Simulation summary

With r2SCAN meta-GGA, we obtain for Ba3CrNp2O9 (space group P-3m1, No. 164) a site moments (Cr) of -2.40 μB.
With HSE06 hybrid DFT, we obtain for LiTlTeSe3 (space group Cmcm, No. 63) a calculated band gap of 0.00 eV.
Calculations on La6CmO12 (space group R-3, No. 148) with r2SCAN meta-GGA yield a nearest neighbours (Cm–O) of 2.10 Å and a nearest neighbours (La–O) of 2.35 Å.
Calculations on PtZnGa (space group P4/nmm, No. 129) with r2SCAN meta-GGA yield a mean Bader basin volume (Pt) of 23.9 Å³, a mean Bader basin volume (Zn) of 14.1 Å³ and a mean Bader basin volume (Ga) of 13.8 Å³.
Calculations on HfCrZn4 (space group F-43m, No. 216) with r2SCAN meta-GGA yield a colour CIELAB (L*) of 79, a colour CIELAB (a*) of 3, a colour CIELAB (b*) of 1 and a colour CIELAB (C*) of 3.
Calculations on Ca5Mg2Zn (space group Pbam, No. 55) with r2SCAN meta-GGA yield a resistivity times mean free path along worst axis of 24.5 ×10⁻¹⁶ Ω m².
Calculations on Ta3WMo8 (space group Immm, No. 71) with r2SCAN meta-GGA yield an absorption of a small sphere in water (400 to 700 nm) of 9.7 μm²/μm³ and an absorption of a small sphere in water (700 to 1350 nm) of 4.0 μm²/μm³.
Calculations on FrKTl2Cl8 (space group I-4) with r2SCAN+rVV10 yield a nearest neighbours (Tl–Cl) of 2.46 Å, a nearest neighbours (K–Cl) of 3.26 Å and a nearest neighbours (Fr–Cl) of 3.45 Å.
Calculations on C24H38Si2 (space group P-1, No. 2) with r2SCAN+rVV10 yield a mean electron effective mass of 5.30 m_e.
With r2SCAN meta-GGA, we obtain for Mg6ScS8 (space group Fm-3m) a field gradient Vzz (Mg) of 0.08 ×10²¹ V/m², a field gradient's asymmetry (Mg) of 0.76, a quadrupole coupling size (Mg) of 0.366 MHz, a highest NQR line (Mg) of 0.101 MHz and a field gradient Vzz (Sc) of 0.00 ×10²¹ V/m².
With r2SCAN meta-GGA, we obtain for ScNb4Mn5 (space group P4/mmm, No. 123) a nearest neighbours (Nb–Mn) of 2.64 Å and a nearest neighbours (Sc–Mn) of 2.95 Å.
With r2SCAN meta-GGA, we obtain for Zn2SnGeN4 (space group I-4, No. 82) a mean Bader charge (Zn) of 1.11 e, a mean Bader charge (Sn) of 2.02 e, a mean Bader charge (Ge) of 2.05 e and a mean Bader charge (N) of -1.57 e.
With r2SCAN meta-GGA, we obtain for ZnGa6Sn (space group P4/mmm, No. 123) a calculated band gap of 0.00 eV.
With r2SCAN+U shifted to the HSE06 gap, we obtain for Zn2MnO4 (space group P4322, No. 95) a refractive index at long wavelengths of 2.24, an electronic permittivity of 5.01, a refractive index at 589 nm of 2.35, a birefringence at long wavelengths of 0.021, a birefringence at 589 nm of 0.025 and a Abbe number of 15.
Calculations on Ag2BiZnF8 (space group P2/m, No. 10) with HSE06 hybrid DFT yield a sizes of the largest moments within atomic spheres (Ag) of 0.34 μB.
Calculations on FeSnF4 (space group P21/c) with r2SCAN+U yield an electron mass (at 4° from the normal to the bc plane) of 0.53 m_e, an electron mass (at 4° from c) of 0.70 m_e and an electron mass (along b) of 0.71 m_e.